DFT results

We ran SevenNet-0 (machine-learned potential) on TaNbMo in Imma (remark: without LO-TO splitting) and found that its maximum zone-center phonon frequency (no LO-TO splitting) is 263 cm^-1. When MoAs₂ in P-6m2 (on the lattice of CrAs2) is calculated with HSE, the lowest optical-branch frequency at the BZ center (negative for an imaginary mode) is 198.5 cm^-1. We ran r²SCAN on BaSrMgTeO₆ in Cm (remark: doubtful) and found that its E_form is -2.52 eV atom⁻¹. When Pt₅Al in P-62m is calculated with PET-OMat-S (machine-learned potential), the E_form is -0.38 eV atom⁻¹. When Nb₂W₃Co₄ in P-3m1 is calculated with SevenNet-0 (machine-learned potential), the lowest optical-branch frequency at the BZ center (negative for an imaginary mode) is -36.75 cm^-1. When Ti₂NbSi₂ in P4/mbm is calculated with DFT-LDA, the DOS near EF (about ±0.2 eV) is 0.455 states/eV per atom. When LaAuCuGa in R3m is calculated with GGA-PBEsol, the elastic Debye temperature θD is 204.9 K. When GeF₃ in Fm-3m is calculated with r²SCAN, the E_form is -2.40 eV atom⁻¹. When Bi₂Se₃ in P2₁/m is calculated with HSE, the lowest optical-branch frequency at the BZ center (negative for an imaginary mode) is 37.45 cm^-1. When Al₄AuCu in I422 is calculated with r²SCAN, the calculated density is 6.425 g/cm^3, the average distance from each atom to its closest neighbor is 2.603 angstrom, the unit cell dimension a is 6.164 angstrom, the c-axis lattice parameter is 5.012 angstrom and the average distance from the Al site to its 15 nearest neighbors is 3.006 angstrom. We ran GGA-PBEsol on MgCdTe2 in P-4m2 and found that its cell volume per atom is 33.8 A^3/atom. When PtV₂S₄Se₂ in C2/m (on the lattice of PtNb2S4Se2) is calculated with rVV10, the DOS near EF (about ±0.2 eV) is 0.235 states/eV per atom. When Cd₃STe₂ in Imm2 (-3% biaxial strain in the (001) plane) is calculated with PBEsol+D4+SOC (remark: without LO-TO splitting), the maximum zone-center phonon frequency (no LO-TO splitting) is 276 cm^-1. When MgZnO2 in P3m1 (+4.5% uniaxial strain along [0001], other dimensions held) is calculated with MACE-MPA-0 (machine-learned potential), the strain energy Es is 13.27 meV atom⁻¹ and the tension-positive uniaxial stress is 7.602 GPa. When In₂B₂AsSb₃ in P-4m2 is calculated with GGA-PBEsol, the E_form is 0.30 eV atom⁻¹. We ran PET-OMat-S (machine-learned potential) on γ''-NbNi₃ (+1% uniaxial strain along [110]) and found that its strain energy Es is 0.892 meV atom⁻¹ and its tension-positive uniaxial stress is 2.272 GPa. When ZnCd₂Al₃Bi₃Te₃ in Cm is calculated with HSE, the calculated bandgap energy is 0.73 eV. We ran r²SCAN on ZnSe in P3m1 and found that its lowest optical-branch frequency at the BZ center (negative for an imaginary mode) is 26.08 cm^-1, its lattice thermal conductivity (κxx + κyy + κzz)/3 at 300 K is 13.70 W m⁻¹ K⁻¹, its lattice thermal conductivity κ⊥ (normal to c) at 300 K is 14.34 W m⁻¹ K⁻¹, its κL along the c axis at 300 K is 12.40 W m⁻¹ K⁻¹ and its directionally averaged lattice thermal conductivity at 300 K without isotope scattering is 14.35 W m⁻¹ K⁻¹. Measurements on ZnSe (F-43m) find a thermal conductivity of 18 W/(m K) (300 K, CVD material). Measurements on ZnSe (sphalerite, F-43m) find a thermal conductivity of 19 W/(m K). When AcZn₂PN₄ in I-42m (+2.25% biaxial strain in the (100) plane) is calculated with SCAN0, the calculated minimum direct band gap is 3.898 eV. When ZrNiB₄ in Cmmm is calculated with PET-OMat-S (machine-learned potential), the lowest optical-branch frequency at the BZ center (negative for an imaginary mode) is 149.3 cm^-1. When Ag₂CuAl in Pmmm is calculated with MACE-MPA-0 (machine-learned potential), the lowest optical-branch frequency at the BZ center (negative for an imaginary mode) is 65.68 cm^-1. We ran r²SCAN on MgAg₂SiS₄ in I-42m (at 2 GPa) and found that its static dielectric constant is 7.5. When CaNa₂SiSTe₃ in Cm is calculated with HSE, the lowest optical-branch frequency at the BZ center (negative for an imaginary mode) is 43.37 cm^-1. When RbKCl2 in Fm-3m is calculated with HSE, the calculated minimum direct band gap is 6.332 eV.